Task: estimate the MS-PBEl result for the (001) surface of Pd3AuCu (space group C2/c) (6.7 Å film).
Answer: work function 5.07 eV

Q: What does r²SCAN+D3(BJ)-ATM+SOC give for the (1 1 0) surface plane of Ru₄Pt₃ intermetallic (space group #139) (9.5 Å thick)?
A: The work function is 5.16 eV.

Task: estimate the MS-PBEl result for the (0 1 0) surface plane of AlCu intermetallic (space group #11) (6.0 Å thick).
Answer: work function 4.59 eV

Q: What does PBEsol give for the (1 1 0) surface plane of CoSn₄ intermetallic (space group #68) (10.9 Å thick)?
A: The work function is 4.23 eV.

Q: What does r2SCAN give for the (112̄0) surface plane of Pd₈AuSn₆ intermetallic (space group #148) (7.8 Å thick)?
A: The work function is 4.48 eV.

Task: estimate the PBEsol result for a fluorite-type PtAl₂(3 1 1) slab (space group #225) (7.1 Å thick).
Answer: work function 4.53 eV

Task: estimate the LDA result for the (0 1 0) surface plane of CrRh₂ intermetallic (space group #63) (13.7 Å thick).
Answer: work function 5.36 eV

Q: What does r2SCAN give for a (110) slab of RhNiCuGa intermetallic (t ≈ 8 Å, outermost Cu atoms replaced with Au)?
A: The work function is 5.11 eV.

Q: What does N12 give for the (0 0 1) surface plane of Mg₂PdSn₂ intermetallic (space group #141) (4.9 Å thick) (remark: doubtful)?
A: The work function is 3.66 eV.

Q: What does PBEsol+D3 give for the (1 1 0) surface plane of BaB₆ (barium boride) (space group #221) (6.0 Å thick) (remark: doubtful)?
A: The work function is 4.48 eV.
Experimentally, BaB6 (Pm-3m) has a work function of 3.5 eV (effective Richardson value, thermionic emission).

Task: estimate the r²SCAN+SOC result for the (101̄0) surface plane of CaY₂Cu₆ intermetallic (space group #191) (12.5 Å thick).
Answer: work function 3.70 eV

Q: What does r2SCAN give for the (101̄0) surface plane of Y₃IrNi₂Al₃ intermetallic (space group #189) (6.0 Å thick)?
A: The work function is 2.87 eV.

Q: What does PBEsol give for a (100) film of MnNi4Ge (about 11 Å thick (on the ordered crystal's own axes), with Fe for the outermost Ni)?
A: The work function is 4.11 eV.

Task: estimate the rev-vdW-DF2 result for an ultrathin sheet of MoReS₄ (molybdenum rhenium sulfide) (space group #59) (2-layer).
Answer: work function 4.66 eV

Q: What does r2SCAN give for the (100) surface of Pt4CuSn (space group C2/m) (8.8 Å film)?
A: The work function is 5.11 eV.

Task: estimate the HSEsol result for the (1 1 0) surface plane of MgSc₂Fe intermetallic (space group #123) (6.6 Å thick).
Answer: work function 3.54 eV

Task: estimate the r2SCAN result for the (0 0 1) surface plane of Mg₃WN₃ (magnesium tungsten nitride) (space group #63) (11.1 Å thick).
Answer: work function 3.28 eV

Q: What does r2SCAN give for a (100) slab of BaAu₂InSn intermetallic (t ≈ 9 Å, outermost Au atoms replaced with Pd)?
A: The work function is 3.70 eV.

Task: estimate the SCAN+rVV10 result for the (1 0 1) surface plane of Ir₄Cu intermetallic (space group #87) (6.4 Å thick).
Answer: work function 5.08 eV

Task: estimate the HSE06 result for the (0 1 0) surface plane of Au₃Sb₂ (gold antimonide) (space group #55) (12.6 Å thick).
Answer: work function 4.62 eV

Task: estimate the LDA result for the (0 1 0) surface plane of Ag₂Cu₃In intermetallic (space group #8) (4.6 Å thick).
Answer: work function 4.60 eV

Q: What does HSE06 give for the (1 1 0) surface plane of Sc₂MoMn intermetallic (space group #99) (4.3 Å thick)?
A: The work function is 3.79 eV.

Q: What does r2SCAN give for the (1 1 0) surface plane of FeCo₄Ni₈ intermetallic (space group #12) (9.5 Å thick)?
A: The work function is 4.42 eV.

Task: estimate the LDA result for the (0 0 1) surface plane of Ir₄Rh₃ intermetallic (space group #139) (13.3 Å thick).
Answer: work function 5.10 eV

Task: estimate the r²SCAN+SOC result for the (1 0 0) surface plane of Ta₈Pt intermetallic (space group #139) (19.2 Å thick).
Answer: work function 3.95 eV

Q: What does PBEsol give for the (0 0 1) surface plane of AuSn₃Sb (gold tin antimonide) (space group #14) (17.8 Å thick)?
A: The work function is 4.17 eV.

Q: What does HSE12 give for a MoPAs(1 1 0) slab (space group #12) (5.9 Å thick)?
A: The work function is 4.87 eV.

Task: estimate the mBEEF result for the (101) surface of BaCo2B2 (space group I4/mmm) (13.7 Å film).
Answer: work function 3.80 eV

Q: What does HSE03 give for the (0 1 0) surface plane of IrIn intermetallic (space group #12) (8.9 Å thick)?
A: The work function is 4.62 eV.

Task: estimate the PBEsol result for the (0 1 0) surface plane of SrPtCuAl₅ intermetallic (space group #44) (10.9 Å thick).
Answer: work function 3.95 eV

Task: estimate the r2SCAN result for the (112̄0) surface plane of TaMoN (tantalum molybdenum nitride) (space group #160) (5.9 Å thick).
Answer: work function 3.26 eV

Task: estimate the v2-sregTM result for a (112̄0) slab of TiAuAl intermetallic (t ≈ 11 Å, outermost Al atoms replaced with Ga) (remark: doubtful).
Answer: work function 4.72 eV